| Compound | Space group | Functional | Heat of formation [eV/atom] |
|---|---|---|---|
| HfTaBe4C4 | P-3m1 | r2SCAN meta-GGA | -0.5 |